Compound & System & Theory & Remark & Result \\
\hline
InMe3 adsorbed on Si(100)-(2×1), with one NH2 and one H on each dimer, and every NH2 on the same side of the row & coverage 0.85 per nm², intact & r2SCAN+rVV10 & - & shortest bond length between an In atom of the adsorbate and an N atom of the surface 2.39 Å; largest In-C bond length change upon adsorption 0.027 Å \\
InCl3 adsorption complex on fully NH-terminated TiN(111), the NH sitting in the following N layer positions & adsorbed as the whole molecule, 1.08 per square nanometre & rev-vdW-DF2 & an idealized termination & shortest bond length between an In atom of the adsorbate and an N atom of the surface 2.36 Å \\